Computed values

We ran LAK on r²SCAN geometries on a Ga atom (bonded to 4 O; 2.67 Å from the defect) at an O vacancy holding two H (charge +2; as one H on metal and a hydroxyl; the missing O was bonded to 3 In and 1 Zn; nearest metals In at 2.0 Å, In at 2.3 Å, In at 2.4 Å, Zn at 2.4 Å and Zn at 3.0 Å) in InGaZnO4 in the amorphous state (remark: such values missed their lab check; a learned potential made the glass) and found that its quadrupole interaction constant C_Q of the ⁷¹Ga nucleus is 18.7 MHz.

We ran B2GP-PLYP-D3(BJ)//ωB97X-D3(BJ) on homolytic cleavage of the Ba–O bond in gaseous BaO (remark: not checked against measurements) and found that its BDE(0 K) is 5.55 eV.

When an Al_i center in β-Si3N4 is calculated with DD-RSH-CAM (remark: a lower state may be missing; a charge may not be stable; the carriers may be the host's own; this method missed its lab check), the (3-/4-) CTL above the VBM is 6.13 eV and the (3-/4-) CTL below the CBM is 0.75 eV.

We ran PBEsol ΔSCF on r²SCAN geometries on the S_O–F_i center in α-quartz SiO2 (charge -1, atom: Si with 3 O at 1.63 to 1.65 Å, 1 F at 1.68 Å and 1 S at 2.30 Å, 1.7 Å from the defect) (remark: such values missed their lab check; the frozen core may make Si's shifts 10 to 20% too large) and found that its Si 2p binding energy shift with respect to the pristine bulk is -1.44 eV.